Formula; Space group; Functional; Remark; Result
Ca3Pd8Pt; R-3m; r²SCAN; -; compression modulus 122 GPa
IrMnBiO6; P42nm, no. 102; r²SCAN+U; metallic, and in good metals electrons carry most of the heat; "K/G 2.81; longitudinal sound velocity 5.16 km s⁻¹; transverse speed of sound 2.54 km s⁻¹; average sound velocity 2.85 km s⁻¹; Debye characteristic temperature 372 K; κ_ph,min 1.1 W/m-K"